First-principles data

r2SCAN+rVV10 gives a (111) superlattice of perovskite SrTiO3 and BaTiO3 (2 and 2 cation planes in turn, stress-free, space group Cm) (remark: not checked against measurements) an effective coordination number of Ba of 11.9, a largest Ba displacement magnitude u_max from ideal positions of 0.07 Å, a mean distance between titanium and its coordinating neighbours of 1.955 Å, a smallest nearest-neighbor distance around Ti of 1.878 Å, an effective coordination number of Ti of 5.6 and a largest Ti displacement magnitude u_max from ideal positions of 0.15 Å. r2SCAN+rVV10 predicts that P21/c HfO2 with 3.12% of the cations replaced by Ba, charge-balanced by O vacancies at 1.56% site concentration (+3% biaxial strain relative to the polar phase's (111) plane, lowest-energy orientation for this phase, one Hf31BaO63 SQS cell) has an effective coordination number of Ba of 6.2, an average bond length lav of Ba of 2.574 Å, an effective coordination number of Hf of 6.6, an average bond length lav of Hf of 2.126 Å, an effective coordination number of O of 3.3 and an average bond length lav of O of 2.126 Å.